intermetallic MgCo5Ga4 (space group P4/mmm, #123), (110) face, film thickness 8.1 Å by HSE06 hybrid DFT -> density of states within about 0.2 eV of the Fermi energy 0.154 states/eV per atom, spin polarization near EF 27.31 %, maximum atom-resolved spin moment 1.778 μB
Mg2Cd2S3Te (space group P3m1) by r2SCAN meta-GGA -> mean atomic volume 26 A^3/atom
intermetallic Mn2PtCu (space group F222, #22) by SOGGA11 (remark: not the ground state) -> density of states within about 0.4 eV of the Fermi energy 0.725 states/eV per atom, spin polarization near EF -17.30 %, maximum atom-resolved spin moment 3.634 μB
CaAgF3 (space group R3c), neutral Ag-on-Ca antisite, 30-atom cell, from the pure elements by r2SCAN+rVV10 (remark: doubtful: it includes the strain energy of another functional's geometry) -> formation energy E_f 8.8 eV
Ca5As4P4 (space group C2/m) by r2SCAN+D3(BJ) -> formation enthalpy -1.1 eV atom⁻¹
lead diselenide (space group I4/mcm, #140), Hf dopant on a Pb site, 1 in every 8 substituted by revTPSS -> calculated E_LUMO − E_HOMO 0.000 eV
Zr2Ti2VC5 (zirconium titanium vanadium carbide) (space group R-3m, #166) by r2SCAN meta-GGA -> unit-cell parameter a 3.157 Å, lattice constant c 38.39 Å
Zr4Co7Ge6 (zirconium cobalt germanide) (space group Im-3m, #229), Mn dopant on a Zr site, with 12.5% manganese by r2SCAN meta-GGA -> ⟨d⟩ from the doped site to its 12 NNs 2.737 Å
intermetallic AuCu5Sn3Bi3 (space group P3m1, #156), neutral Cu-site vacancy (site 4 of 5), 36-atom supercell, elemental reference states by HSE06 hybrid DFT (remark: doubtful: it includes the strain energy of another functional's geometry) -> formation energy E_f 0.5 eV
ScPd7As2 (scandium palladium arsenide) (space group I4/mmm, #139), (100) face, film thickness 6.0 Å by HSE06 hybrid DFT (remark: doubtful: it includes the strain energy of another functional's geometry) -> surface energy per unit area 1.2 J m-2
YTiGe (space group I4/mmm), neutral Ge-on-Ti antisite, 30-atom cell, from the pure elements by DFT (PBEsol) -> formation energy E_f -0.3 eV
Ta3Ti2V2C7 (tantalum titanium vanadium carbide) (space group R-3m, #166) by DFT (PBEsol) -> density of states within about 0.4 eV of the Fermi energy 0.354 states/eV per atom, modulus of rigidity (Hill average) 224.7 GPa, VRH Young's modulus 543.4 GPa, single-crystal elastic constant C11 603.7 GPa, single-crystal elastic constant C12 154.3 GPa, single-crystal elastic constant C13 179.9 GPa